Simulation summary

compound & system & theory & remark & thermodynamic charge transition level ε(0/-2) referenced to the GaAs valence band maximum [eV] \\
\hline
near-interface oxygen vacancy in the Al2O3/As-terminated GaAs(001) stack & located 1.8 Å into the amorphous Al2O3 film from interface 1, the upper As-terminated (001) GaAs surface & TASK & one site in one model; the glass itself may hold the carrier; the same calculation in HSE06 missed its lab check & 1.44 \\